Simulation summary

At the rMS-RPBEl level, La₂Pt₃PdSn₂(112̄0) surface [P3m1] (11.5 Å thick layer) shows a DOS within ~0.2 eV of EF of 0.667 states/eV per atom.

At the MS1 level, Mg₅Rh₄Pd(110) surface [P4/mmm] (6.6 Å thick layer) shows a WF of 4.36 eV.

At the MS-PBEl level, Sr₂CuSO₂ [Immm] shows a DOS within ~0.4 eV of EF of 0.141 states/eV per atom.

At the TM level, TaW₄S₉Te [R3m] shows a DOS within ~0.4 eV of EF of 0.165 states/eV per atom.

At the r2SCAN+SOC level, Ge on the Sn site (GeSn) in SrAuZn₂Sn [I4mm] (x_Ge = 11.1%) shows a DOS within ~0.4 eV of EF of 0.335 states/eV per atom.

According to GGA-PBEsol, ReSi₅N₈ [P1] (near pair) (remark: doubtful: the reference from which the result counts may be unsound) has a defect pairing energy (negative when pairing is favourable) of -1.840 eV.

According to GGA-PBEsol, Bi on the Se site (BiSe) in AgIn₂PSe₂ [I4̄m2] (site fraction 1/10) has a net spin magnetisation per cell of 0.926 μB and a maximum spin magnetic moment on a single atom of 0.214 μB.

At the rVV10 level, the (001) surface of TiTaSn [I4/mmm] (21.9 Å film) shows a DOS within ~0.2 eV of EF of 0.646 states/eV per atom.

At the HSE level, MoRh₃Zn₂(101) surface [P4/mmm] (10.9 Å thick layer) (remark: doubtful: it includes the strain energy of another functional's geometry) shows a specific surface energy of 2.14 J/m2.

According to GGA-PBEsol, W on the Ir site (WIr) in L12 TiIr₃ (x_W = 16.7%) has a DOS within ~0.4 eV of EF of 0.828 states/eV per atom.

According to r²SCAN, Zr₃GaSe [Cmcm] has an incompressibility of 114 GPa.

According to r2SCAN+D3(BJ), Sb on the Se site (Sb_Se) (next to 1 Sn and 2 V) in VSnS₂Se₂ [Cm] (site fraction 1/12) has a lattice parameter a of 13.19 Å, a unit cell dimension b of 3.637 Å, a c lattice constant of 6.487 Å, a mean dopant–neighbour distance over the 3 closest atoms of 2.775 Å and a volumetric strain based on volume per atom of 1.151 %.